1. ilmenite-type MnSnO3 in R-3, -1.5% biaxial strain in the (0001) plane: PBE largest spin moment on one atom 4.425 μB, energy relative to the unstrained cell 5.364 meV/atom, mean in-plane stress, positive in tension -4.348 GPa
2. AlFeLa2O6 in P4/mmm: r2SCAN (remark: doubtful) largest spin moment on one atom 3.445 μB